DFT results

Formula	Space group	Case	Method	Result
In₃AlP₂As₂	R3m	+1.5% uniaxial strain parallel to [1-100]	PBE	strain-induced change in total energy 1.517 meV/atom; tension-positive uniaxial stress 1.248 GPa
BaZn₂Sn₂	P4/nmm	under biaxial strain of +2% in the (001) plane	PET-OMat-S (machine-learned potential)	strain-induced change in total energy 3.797 meV/atom; average in-plane stress (σ_xx + σ_yy)/2 (tensile > 0) 1.144 GPa
Hg2STe	P3m1	-0.5% biaxial strain in the (0001) plane	WC	strain-induced change in total energy 0.470 meV/atom; average in-plane stress (σ_xx + σ_yy)/2 (tensile > 0) -0.378 GPa
cubic SrCoO₃	-	under biaxial strain of +2% in the (111) plane	SevenNet-l3i5 (machine-learned potential)	strain-induced change in total energy 5.808 meV/atom; average in-plane stress (σ_xx + σ_yy)/2 (tensile > 0) 3.989 GPa
orthorhombic Ag₃Sn	-	under biaxial strain of +2.4% in the (001) plane	MACE-MPA-0 (machine-learned potential)	strain-induced change in total energy 4.940 meV/atom; average in-plane stress (σ_xx + σ_yy)/2 (tensile > 0) 1.659 GPa
Fe2ZrSi2	I4/mmm	+2.4% biaxial strain in the (001) plane	MACE-MPA-0 (machine-learned potential)	strain-induced change in total energy 6.128 meV/atom; average in-plane stress (σ_xx + σ_yy)/2 (tensile > 0) 3.285 GPa
CdZnSeTe	R3m	+1.5% strain along the [1-100] axis, no transverse cell relaxation	PBEsol	strain-induced change in total energy 1.339 meV/atom; tension-positive uniaxial stress 1.205 GPa
MgCd₂ZnO₄	Cm	-2.25% uniaxial strain parallel to [100]	MACE-MPA-0 (machine-learned potential)	strain-induced change in total energy 1.881 meV/atom; tension-positive uniaxial stress -1.811 GPa
NaCl-type CdS	-	under biaxial strain of +3% in the (001) plane	r2SCAN	strain-induced change in total energy 13.87 meV/atom; average in-plane stress (σ_xx + σ_yy)/2 (tensile > 0) 3.601 GPa
monoclinic HfO2	P21/c	-1.2% biaxial strain in the (001) plane	MACE-MPA-0 (machine-learned potential)	strain-induced change in total energy 4.133 meV/atom; average in-plane stress (σ_xx + σ_yy)/2 (tensile > 0) -4.729 GPa
Ga₅AlAs₆	C222	under biaxial strain of +2% in the (001) plane	PBE	strain-induced change in total energy 5.991 meV/atom; average in-plane stress (σ_xx + σ_yy)/2 (tensile > 0) 1.974 GPa
Cs2ZrF4Br2	P4/mmm	+1% uniaxial strain along [001]	PBEsol	strain-induced change in total energy 0.186 meV/atom; tension-positive uniaxial stress 0.168 GPa
Si₅C₃	P-43m	biaxially strained by +3% in the (001) plane, cell otherwise fixed	PBE	strain-induced change in total energy 23.61 meV/atom; average in-plane stress (σ_xx + σ_yy)/2 (tensile > 0) 9.880 GPa
sinoite (Si₂N₂O)	-	+1% uniaxial strain parallel to [100]	PBE	strain-induced change in total energy 0.985 meV/atom; tension-positive uniaxial stress 2.770 GPa
CsKHfF6	P3m1	+2.4% biaxial strain in the (0001) plane, other dimensions held	PET-OMat-S (machine-learned potential)	strain-induced change in total energy 3.257 meV/atom; average in-plane stress (σ_xx + σ_yy)/2 (tensile > 0) 1.058 GPa
WMoS₂Te₂	P3m1	under biaxial strain of +0.75% in the (0001) plane	SevenNet-0+D3(BJ) (machine-learned potential)	strain-induced change in total energy 1.272 meV/atom; average in-plane stress (σ_xx + σ_yy)/2 (tensile > 0) 1.318 GPa